Q: What does rev-vdW-DF2 give for the reaction Mo((CH3)3CN)(N(CH3)2)2* → Mo((CH3)3CN)(N(CH3)2)* + N(CH3)2* on Mo(110) (remark: this method puts whole depositions too far uphill)?
A: The energy change of the surface reaction, each species adsorbed on its own is -0.39 eV.